First-principles data

[r2SCAN] Rb2ScInI2Br4 in P-1, no. 2: cell volume per atom = 39.5 Å3/atom
[SCAN] CuAl in Pmmn, no. 59: near-Fermi-level density of states (DOS, window half-width ≈ 0.4 eV) = 0.249 states/eV per atom
[r2SCAN+D3(BJ)] Sb2S2Se in R-3m, no. 166, at 2 GPa: cell volume per atom = 24.0 Å3/atom
[r2SCAN] CsSrSb in P4/nmm: reciprocal of the direction-averaged inverse hole effective mass = 1.089 m_0
[PET-OMAD-S (machine-learned potential)] CdP4 in P2_1/c, no. 14 (remark: without LO-TO splitting): highest phonon wavenumber at q = 0 (without LO–TO splitting) = 460 1/cm
[r2SCAN] TaSi2CGe2 in Imm2, no. 44: near-Fermi-level density of states (DOS, window half-width ≈ 0.2 eV) = 0.311 states/eV per atom
[LDA (VWN)] MnCo in Pmma, no. 51: near-Fermi-level density of states (DOS, window half-width ≈ 0.2 eV) = 0.986 states/eV per atom, Fermi velocity averaged over the Fermi surface = 2.802 10⁵ m/s
[LDA] SbOF in R-3m, no. 166: calculated energy gap = 3.34 eV